| Formula | Space group | Method | Remark | Result | expt. |
|---|---|---|---|---|---|
| W15Ge | Pm-3m | r2SCAN | - | density 18.60 g/cm³; cohesive energy per atom 7.63 eV/atom; electronic DOS g(EF) 0.381 per eV per atom | - |
| FeCuSr4Ge2O12 | P4/mmm | r2SCAN | - | E_f -2.17 eV/atom | - |
| (10-14) MnMgO3 surface | R3c | r2SCAN | may be polar | surface energy γ 1.80 J/m2 | - |
| Nb3ScO6 | P6322 | DD-RSH-CAM with spin-orbit coupling | - | theoretical electronic band gap 2.01 eV | - |
| InNi7Ag23KF48 | P-1 | r2SCAN+U | the magnetic order is undecided | maximum atomic magnetic moment μ_max 1.69 μB; min(E_non-FM) − EFM -45 meV per magnetic atom | - |
| Mg2TiO4 (magnesium orthotitanate) | Pnma | HSE06 | - | theoretical minimum direct band gap 6.25 eV | - |
| TiCa2O4 | P21/c | HSE06 | - | theoretical electronic band gap 5.96 eV | - |
| Pt2NiP6 | Pnnm | r2SCAN | - | net spin moment 0.00 μB per atom | - |
| (001) Ru2USi2 surface | I4/mmm | RPBE | - | adsorption energy of atomic hydrogen at the GGA-RPBE level -0.21 eV | - |
| NaTi5O4 | R3m | r2SCAN+rVV10 | - | density 4.77 g/cm³; signed distance to the hull of all other phases (positive above) 50 meV atom⁻¹; cohesive energy per atom 5.99 eV/atom; electronic DOS g(EF) 0.25 per eV per atom | - |
| (010) titanium dioxide-OI surface | Pbca | r2SCAN | - | ionization potential (IP) 8.77 eV | TiO2 (anatase, I41/amd): ionisation energy 7.3 eV (valence band maximum relative to vacuum) |
| (100) InZnAsSe3 surface | Pmn21 | r2SCAN+rVV10 | - | ionization potential (IP) 5.45 eV | - |
| V3F14 | I4/m | r2SCAN+rVV10 | - | mean atomic volume 14.0 A^3/atom | - |
| Ga2CoLi | Fm-3m | r2SCAN+rVV10 | - | modulus of rigidity 58 GPa; modulus of elasticity in tension 149 GPa | - |
| GaGe2Sb | I-42d | the study of doping limits (r2SCAN+rVV10, against HSE06's band edges) | - | n-type pinning energy below the CBM 0.41 eV; lowest Fermi level attainable by p-type doping, referenced to the VBM -0.39 eV | - |
| In3ZnPd3Rh | P4/nmm | r2SCAN | - | E_f -0.54 eV/atom | - |